Within DFT-r2SCAN, Ag₄Al₃GaTe₈ [Cm, #8] (uniaxial [001] strain of -3%) is found to have a d_max from Ag to its first coordination shell of 2.829 Å and an average transverse strain of 0.994 %. Within DFT-r2SCAN, Pd₄Ag₅ [Immm, #71] (-1.5% (100) biaxial strain) is found to have a d_max from Ag to its first coordination shell of 2.900 Å and a lattice strain Δd/d_0 of the (100) planes of 1.589 %. Ag₂CuPO₄ [P1, #1] was studied in DFT-HSE06, where its d_max from Ag to its first coordination shell equals 2.767 Å. Ag₂GeSSe₂ [Cmc2₁, #36] (-1.2% (001) biaxial strain) was studied in DFT-HSE06, where its d_max from Ag to its first coordination shell equals 2.726 Å and its lattice strain Δd/d_0 of the (001) planes equals 1.034 %. Ag₂SnSe₃ [Cmc2₁, #36] (-3% (001) biaxial strain) was studied in DFT-r2SCAN, where its d_max from Ag to its first coordination shell equals 2.673 Å and its lattice strain Δd/d_0 of the (001) planes equals 3.019 %. Ag2SiO3 [P212121] (-0.8% uniaxial strain along [010]) was studied in DFT-r2SCAN, where its d_max from Ag to its first coordination shell equals 2.892 Å and its average transverse strain equals 0.342 %. Within DFT-r2SCAN, Ag₂ZnSiO₄ [Pc, #7] (+0.5% (010) biaxial strain) is found to have a d_max from Ag to its first coordination shell of 2.526 Å. Li2AgAsSeS3 [Cm] (-1.2% biaxial strain in the (100) plane) was studied in DFT-HSE06, where its d_max from Ag to its first coordination shell equals 2.693 Å and its lattice strain Δd/d_0 of the (100) planes equals 0.900 %. Within DFT-r2SCAN, Au₃Ag₄ [Immm, #71] (uniaxial [100] strain of +2.25%) is found to have a d_max from Ag to its first coordination shell of 2.969 Å and an average transverse strain of -0.845 %. Within DFT-r2SCAN, PbAg₂GeO₄ [I222, #23] (external pressure of 8 GPa) is found to have a d_max from Ag to its first coordination shell of 2.281 Å and a volume strain ε_V of -7.071 %. Within DFT-HSE06, SrLaAgSe₃ [C2/m, #12] (+0.75% (010) biaxial strain) is found to have a d_max from Ag to its first coordination shell of 2.784 Å and a lattice strain Δd/d_0 of the (010) planes of -0.478 %. Pt₅Ag₃ [Amm2, #38] (+0.5% (001) biaxial strain) was studied in DFT-r2SCAN, where its d_max from Ag to its first coordination shell equals 2.933 Å and its lattice strain Δd/d_0 of the (001) planes equals -0.516 %. Within DFT-r2SCAN, LiAgAl₂Sn₂Se₈ [Imm2, #44] is found to have a d_max from Ag to its first coordination shell of 2.613 Å. Within DFT-r2SCAN, Nb₅Ag [Cmmm, #65] (uniaxial [001] strain of -1.6%) is found to have a d_max from Ag to its first coordination shell of 3.317 Å and an average transverse strain of 0.582 %. Within DFT-HSE06, Ag₃LaGa₂O₆ [C2/m, #12] (uniaxial [100] strain of +1%) is found to have a d_max from Ag to its first coordination shell of 2.083 Å and an average transverse strain of -0.242 %. Within DFT-r2SCAN, AgScInAl [Pmmm] (-0.75% uniaxial strain along [010]) is found to have a d_max from Ag to its first coordination shell of 3.025 Å and an average transverse strain of 0.223 %. Ag₃P₁₁ [Cm, #8] (external pressure of 1.5 GPa) was studied in DFT-HSE06, where its d_max from Ag to its first coordination shell equals 2.604 Å and its volume strain ε_V equals -2.532 %. Ir₄AgCu [Amm2, #38] (uniaxial [010] strain of -2.4%) was studied in DFT-r2SCAN, where its d_max from Ag to its first coordination shell equals 2.786 Å and its average transverse strain equals 0.671 %. CsNpAgS₃ [Cmcm, #63] (+2.4% (001) biaxial strain) was studied in DFT-PBEsol, where its d_max from Ag to its first coordination shell equals 2.535 Å and its lattice strain Δd/d_0 of the (001) planes equals -0.527 %. AgFeSnSe4 [Imma] (+1% biaxial strain in the (001) plane) was studied in DFT-PBEsol, where its d_max from Ag to its first coordination shell equals 2.604 Å and its lattice strain Δd/d_0 of the (001) planes equals -1.231 %. Within DFT-r2SCAN, Ag₂BiAsSe₄ [Imma, #74] (external pressure of 1 GPa) is found to have a d_max from Ag to its first coordination shell of 2.915 Å and a volume strain ε_V of -1.455 %. Within DFT-r2SCAN, Ag₂Cu₂AlInGa₂Se₄Te₄ [C2, #5] (-1% (100) biaxial strain) is found to have a d_max from Ag to its first coordination shell of 2.748 Å and a lattice strain Δd/d_0 of the (100) planes of 0.818 %. Within DFT-r2SCAN, silver pyrosilicate (Ag₆Si₂O₇) [P2/c, #13] (uniaxial [010] strain of +1.5%) is found to have a d_max from Ag to its first coordination shell of 2.518 Å and an average transverse strain of -0.408 %. Y₈CoAg₂ [C2/m, #12] (uniaxial [001] strain of +0.75%) was studied in DFT-r2SCAN, where its d_max from Ag to its first coordination shell equals 3.383 Å and its average transverse strain equals -0.249 %. Ag₅Cu₃ [Amm2, #38] was studied in DFT-r2SCAN, where its d_max from Ag to its first coordination shell equals 3.169 Å. Within DFT-r2SCAN, AgCu₄NiSn₂ [Pmm2, #25] (uniaxial [010] strain of -2%) is found to have a d_max from Ag to its first coordination shell of 2.990 Å and an average transverse strain of 0.646 %. Within r2SCAN+rVV10, AgCuSe₆ [C2/m, #12] (-2% (100) biaxial strain) is found to have a d_max from Ag to its first coordination shell of 2.644 Å and a lattice strain Δd/d_0 of the (100) planes of 2.342 %. Within DFT-r2SCAN, AgTiSnS4 [Imma] (-2% uniaxial strain along [001]) is found to have a d_max from Ag to its first coordination shell of 2.519 Å and an average transverse strain of 0.827 %. Ag4Au4Al [Cm] (-2% biaxial strain in the (001) plane) was studied in DFT-r2SCAN, where its d_max from Ag to its first coordination shell equals 2.999 Å and its lattice strain Δd/d_0 of the (001) planes equals 3.356 %. AgAu2Pb [Cmc21] (-1.5% biaxial strain in the (100) plane) was studied in DFT-PBEsol, where its d_max from Ag to its first coordination shell equals 3.441 Å and its lattice strain Δd/d_0 of the (100) planes equals 3.784 %. Within DFT-r2SCAN, Ag₅Sn₂ [P1̄, #2] (+1.6% (010) biaxial strain) is found to have a d_max from Ag to its first coordination shell of 3.227 Å and a lattice strain Δd/d_0 of the (010) planes of -1.888 %. PdPt₂AgO₆ [Cmmm, #65] (+0.8% (001) biaxial strain) was studied in DFT-r2SCAN, where its d_max from Ag to its first coordination shell equals 2.561 Å and its lattice strain Δd/d_0 of the (001) planes equals -0.771 %.